DFT results

When wurtzite GaAs (space group P6_3mc, No. 186) (+4.5% shear deformation between [0001] and [11-20]) is calculated with DFT (LDA), the computed minimum vertical band gap is 0.388 eV. Experimentally, unstrained GaAs (F-43m) has a band gap of 1.43 eV (bulk).
When Mo1 V8 W1 (space group P-1, No. 2) is calculated with hybrid DFT (HSE06), the ΔH_f is -0.1 eV/atom.
When Cr1 Ta5 (space group C2/m, No. 12) (-1% strain applied along the [001] axis) is calculated with HSEsol, the computed energy gap is 0.0 eV.
We ran DFT (r2SCAN) on wurtzite CdO (space group P6_3mc, No. 186) ((10-10)-plane biaxial strain: +4.5%, cell clamped out of plane) and found that its average nearest-neighbor distance is 2.255 Å, its shortest O nearest-neighbour distance is 2.255 Å and its maximum first-shell bond length around oxygen is 2.271 Å.
We ran r2SCAN+SOC on In4 S1 Se1 (space group C2/m, No. 12) (biaxial ε_∥ = +2%, (001) plane) and found that its average volume per atom is 27 A^3/atom.
When GaAlB2P4 (space group Amm2) is calculated with DFT (r2SCAN), the D_calc is 3.187 g/cm^3, the average nearest-neighbor distance is 2.117 Å, the lattice parameter along the a axis is 3.490 Å, the b is 6.976 Å, the unit cell dimension c is 10.37 Å and the mean P-site bond distance (CN = 4) is 2.180 Å.
When 1T-MnSe2 (space group P-3m1) (+1.5% biaxial strain in the (0001) plane) is calculated with r2SCAN+rVV10, the density of states N(E) averaged over approximately E_F ± 0.2 eV is 0.268 states/eV per atom, the mean magnitude of the group velocity on the Fermi surface is 4.733 10⁵ m/s, the DOS spin polarization near E_F is 77.83 %, the highest spin magnetic moment among all atomic sites is 3.492 μ_B, the ΔE vs. the undeformed cell is 3.035 meV atom⁻¹ and the avg. in-plane stress (+ = tension) is 1.515 GPa. In the lab, unstrained MnSe2 (cubic, Pa-3) shows an ordered moment of 5 μB (for Mn, 4.2 K).
When Ga3BP4 (space group P-4m2) is calculated with PET-OMAD-S (machine-learned potential), the average volume per atom is 18 A^3/atom.
When La2C2N4ClF (space group Pm) is calculated with DFT (PBEsol) (remark: doubtful: two programs disagree under PBEsol), the electron effective mass m* is 2.48 m_0.
We ran r2SCAN+rVV10 on Mg2 Mo1 Se8 W1 (space group C2, No. 5) and found that its ΔH_f is -0.6 eV/atom.
We ran MS1 on Ag3 Na1 Se4 Si1 (space group P-43m, No. 215) and found that its average volume per atom is 30 A^3/atom.
We ran LDA+U on Mg1 O1 (space group P6_3mc, No. 186) (constrained to the ZnO lattice) and found that its computed minimum vertical band gap is 4.448 eV. Experiment gives unstrained Mg1 O1 (Fm-3m) a band gap of 7.83 eV.